gas-phase dissociative ionization e⁻ + PH2(SiMe3) → PH2⁺ + SiMe3 + 2 e⁻ by ωB97M-V//ωB97X-D3(BJ) (remark: not checked against measurements) -> thermochemical threshold energy at 0 K 12.97 eV
the gas-phase dissociative electron attachment e⁻ + RhOI → RhI⁻ + O by PBE0-D3(BJ)//ωB97X-D3(BJ) (remark: not checked against measurements) -> thermochemical threshold energy at 0 K 2.06 eV
the gas-phase dissociative ionization e⁻ + TiMe → Ti + CH3⁺ + 2 e⁻ by B2GP-PLYP-D3(BJ)//ωB97X-D3(BJ) (remark: not checked against measurements; a ground state's spin is unsure) -> thermochemical threshold energy at 0 K 11.77 eV
gas-phase dissociative electron attachment e⁻ + NiH(acac) → Ni(acac)⁻ + H, acac: acetylacetonato by PBE0-D3(BJ)//ωB97X-D3(BJ) (remark: not checked against measurements) -> thermochemical threshold energy at 0 K 1.97 eV
gas-phase ion-pair dissociation e⁻ + GaH3(PH3) → GaH2(PH3)⁺ + H⁻ + e⁻ by PBE0-D3(BJ)//ωB97X-D3(BJ) (remark: not checked against measurements) -> thermochemical threshold energy at 0 K 8.65 eV
NH2⁺ + MgI + 2e⁻ fragmentation channel of gas-phase MgI(NH2) under electron impact by B2GP-PLYP-D3(BJ)//ωB97X-D3(BJ) (remark: not checked against measurements) -> thermochemical threshold energy at 0 K 14.52 eV
TeBr(g) + e⁻ → Te⁻(g) + Br(g) by PBE0-D3(BJ)//ωB97X-D3(BJ) (remark: not checked against measurements) -> thermochemical threshold energy at 0 K 0.41 eV
gas-phase dissociative electron attachment e⁻ + RuCpH(CO)2 → RuCpH(CO)⁻ + CO by PBE0-D3(BJ)//ωB97X-D3(BJ) (remark: not checked against measurements) -> thermochemical threshold energy at 0 K 1.16 eV
gas-phase ion-pair formation e⁻ + AsCl2(NEtMe) → AsCl(NEtMe)⁺ + Cl⁻ + e⁻ by PBE0-D3(BJ)//ωB97X-D3(BJ) (remark: not checked against measurements) -> thermochemical threshold energy at 0 K 6.53 eV
gas-phase dissociative ionization e⁻ + TeH(NHMe) → Te(NHMe) + H⁺ + 2 e⁻ by B2GP-PLYP-D3(BJ)//ωB97X-D3(BJ) (remark: not checked against measurements) -> thermochemical threshold energy at 0 K 16.02 eV
gas-phase dissociative ionization e⁻ + SeMe(vinyl) → SeMe⁺ + C2H3 + 2 e⁻ by r2SCAN-D4//ωB97X-D3(BJ) (remark: not checked against measurements) -> thermochemical threshold energy at 0 K 11.79 eV
gas-phase ion-pair dissociation e⁻ + WH2 → WH⁺ + H⁻ + e⁻ by CCSD(T)//ωB97X-D3(BJ) (remark: not checked against measurements) -> thermochemical threshold energy at 0 K 10.07 eV